DFT results

## Cd3SSeTe (Imm2)
GGA-PBE results
me*: 0.06 m0